rev-vdW-DF2 predicts that HCO adsorbed on Mo(110) already carrying 6.2 I adatoms per square nanometre (slab area 1.12 × 10⁻¹⁴ cm² per cell) has a shortest bond from adsorbate C to surface Mo of 2.12 Å, a shortest bond from adsorbate O to surface Mo of 2.14 Å, a C-H bond length within the adsorbate of 1.10 Å and a C-O bond length within the adsorbate of 1.41 Å.